crystal & space group & functional & remark & result \\
\hline
PdZrHf & P4/mmm, No. 123 & r2SCAN & metallic, and in good metals electrons carry most of the heat & bulk over shear modulus 2.49; longitudinal sound speed 4.45 km/s; transverse sound speed 2.28 km/s; mean sound speed 2.55 km/s; Debye temperature 282 K; minimum lattice thermal conductivity 0.69 W/(m K) \\
AlCu2S3 & Cc, No. 9 & r2SCAN & - & states at the Fermi level 0.56 per eV per atom \\
ZrMg2O4 & C2/m, No. 12 & r2SCAN & - & electron mass (along b) 0.53 m_e; electron mass (at 36° from a) 1.2 m_e; electron mass (at 36° from the normal to the ab plane) 2.4 m_e \\
AgPt3Zr8 & P4/mmm, No. 123 & r2SCAN & - & colour CIELAB (L*) 82; colour CIELAB (a*) 2; colour CIELAB (b*) 1; colour CIELAB (C*) 2 \\
Co15Fe2Y2 & R-3m, No. 166 & r2SCAN & - & electrons per atom (filled shells, Y 4d) 2.4; band centre from the Fermi level (filled shells, Y 4d) -2.76 eV; electrons per atom (filled shells, Fe 3d) 6.7; band centre from the Fermi level (filled shells, Fe 3d) -3.07 eV; electrons per atom (filled shells, Co 3d) 7.8; band centre from the Fermi level (filled shells, Co 3d) -2.84 eV \\
Y4Co3Ga16 & P4/mmm & r2SCAN & - & volume 17 Å³/atom \\
CuRhCoTa & Pmmm, No. 47 & r2SCAN & - & states at the Fermi level 0.17 per eV per atom \\
BiAsTe3 & P21/m, No. 11 & r2SCAN shifted to the HSE06 gap with spin–orbit coupling & - & refractive index at 589 nm (along b) 4.95; refractive index at 589 nm (at 39° from c) 5.00; refractive index at 589 nm (at 30° from a) 5.34 \\